Computed values

We ran HSE on the Hf–Mg complex (Hf_Al–Mg_Al) in alpha-alumina (energetically preferred configuration in each charge state) (remark: not checked against measurements) and found that its trace of the relaxation volume tensor for q = -1, E_F at the VBM is 16.2 Å³ and its relaxation volume in charge state -1 with the Fermi level at the conduction band minimum is 8.0 Å³.
When the C–Ta complex (C_O–Ta_Hf) in o-hafnium oxide (Pca2₁, No. 29) (energetically preferred configuration in each charge state) is calculated with HSE (remark: not checked against measurements), the trace of the relaxation volume tensor for q = -3, E_F at the VBM is 10.4 Å³, the relaxation volume in charge state -3 with the Fermi level at the conduction band minimum is 6.2 Å³, the biaxial strain coefficient of the formation energy ((001) plane, tensile strain positive) in charge state -3, Fermi energy at the valence-band maximum is -118 meV/% and the dE^f/dε under [100] uniaxial tension, charge state -3, E_F = E_V is -9 meV/%.
We ran DD-r2SCAN on the N–Si complex (N_As–Si_Ga) in zincblende gallium arsenide (F4̄3m, No. 216) (energetically preferred configuration in each charge state) (remark: the pair may not be bound) and found that its trace of the relaxation volume tensor for q = +1, E_F at the VBM is -31.2 Å³, its relaxation volume in charge state +1 with the Fermi level at the conduction band minimum is -13.1 Å³, its biaxial strain coefficient of the formation energy ((001) plane, tensile strain positive) in charge state +1, Fermi energy at the valence-band maximum is 167 meV/%, its minimum ∂E_form/∂ε over orientations, uniaxial tension along [110] with lateral relaxation, charge state +1, Fermi level at E_v is 76 meV/% and its upper limit over orientations of the formation energy vs. tensile strain slope, uniaxial stress along [110], charge +1, Fermi energy at the valence band edge is 89 meV/%.
When the Be–vacancy complex (Be_Ga–V_O) in beta-gallium oxide (energetically preferred configuration in each charge state) is calculated with HSE (remark: not checked against measurements), the trace of the relaxation volume tensor for q = -1, E_F at the VBM is -2.4 Å³, the relaxation volume in charge state -1 with the Fermi level at the conduction band minimum is -9.8 Å³, the biaxial strain coefficient of the formation energy ((001) plane, tensile strain positive) in charge state -1, Fermi energy at the valence-band maximum is 84 meV/% and the dE^f/dε under [100] uniaxial tension, charge state -1, E_F = E_V is -71 meV/%.
When a substitutional Sb atom in Ni (nickel) (Fm3̄m, No. 225) is calculated with RPBE (remark: this method missed its lab check), the defect relaxation volume is 8.9 Å³, the dE_f/dε for biaxial strain in the (111) plane, tension positive is -141 meV/% and the formation energy change per unit tensile strain under [100] uniaxial stress is -28 meV/%.
When the Hf–N complex (Hf_Y–N_O) in C-type yttrium oxide (energetically preferred configuration in each charge state) is calculated with r²SCAN (remark: not checked against measurements), the trace of the relaxation volume tensor for q = +1, E_F at the VBM is -5.3 Å³ and the relaxation volume in charge state +1 with the Fermi level at the conduction band minimum is -1.0 Å³.
We ran r²SCAN on Cr at an interstitial site in fluorite calcium fluoride (in the most stable geometry along its diffusion pathway) (remark: depends on the cell's size; not checked against measurements) and found that its trace of the relaxation volume tensor for q = +1, E_F at the VBM is 13.6 Å³ and its relaxation volume in charge state +1 with the Fermi level at the conduction band minimum is 24.4 Å³.
When the C–Mg complex (C_N–Mg_Al) in w-aluminum nitride (energetically preferred configuration in each charge state) is calculated with HSE (remark: the pair may not be bound; not checked against measurements), the trace of the relaxation volume tensor for q = -2, E_F at the VBM is 9.7 Å³, the relaxation volume in charge state -2 with the Fermi level at the conduction band minimum is -4.3 Å³, the biaxial strain coefficient of the formation energy ((001) plane, tensile strain positive) in charge state -2, Fermi energy at the valence-band maximum is -479 meV/% and the dE^f/dε under [100] uniaxial tension, charge state -2, E_F = E_V is -170 meV/%.
When the N–P complex (N_O–P_Si) in ZrSiO₄ (zirconium silicate) (I4₁/amd, No. 141) (energetically preferred configuration in each charge state) is calculated with DD-r2SCAN (remark: not checked against measurements), the trace of the relaxation volume tensor for q = +1, E_F at the VBM is 0.6 Å³ and the relaxation volume in charge state +1 with the Fermi level at the conduction band minimum is 4.9 Å³.
When the As–P complex (As_Si–P_Si) in 4H-silicon carbide (energetically preferred configuration in each charge state) is calculated with DD-r2SCAN (remark: not checked against measurements), the defect relaxation volume for q = 0 is 5.6 Å³, the dE_f/dε for biaxial strain in the (001) plane, tension positive, q = 0 is -167 meV/%, the lowest slope of formation energy vs. tensile strain among defect orientations, uniaxial stress along [100], charge 0 is -102 meV/% and the strain derivative of the defect formation energy for uniaxial stress along [100] (tensile strain positive), charge state 0, maximum over defect orientations is 4 meV/%.
We ran r²SCAN on the Li–Li complex (Li_Be–Li_Be) in wurtzite beryllium oxide (energetically preferred configuration in each charge state) (remark: not checked against measurements) and found that its defect relaxation volume for q = 0 is 11.3 Å³, its dE_f/dε for biaxial strain in the (001) plane, tension positive, q = 0 is -205 meV/%, its lowest slope of formation energy vs. tensile strain among defect orientations, uniaxial stress along [100], charge 0 is -151 meV/% and its strain derivative of the defect formation energy for uniaxial stress along [100] (tensile strain positive), charge state 0, maximum over defect orientations is 37 meV/%.
When Si on Hf's site next to Ta on Hf's site in HfZrO4 (Pc) (an ordered alloy, in its lowest form at each charge) is calculated with DD-r2SCAN (remark: not checked against measurements), the trace of the relaxation volume tensor for q = -1, E_F at the VBM is 2.2 Å³, the relaxation volume in charge state -1 with the Fermi level at the conduction band minimum is 0.1 Å³, the biaxial strain coefficient of the formation energy ((001) plane, tensile strain positive) in charge state -1, Fermi energy at the valence-band maximum is -162 meV/% and the dE^f/dε under [100] uniaxial tension, charge state -1, E_F = E_V is -68 meV/%.